When CGe13 (space group I-4m2) is calculated with PET-OMAD-S (machine-learned potential), the minimum optical phonon frequency ω_min at the Γ point (imaginary modes negative) is 46.08 cm⁻¹. We ran LDA on Sc3GaO (space group Pm-3m) and found that its minimum optical phonon frequency ω_min at the Γ point (imaginary modes negative) is 152.5 cm⁻¹.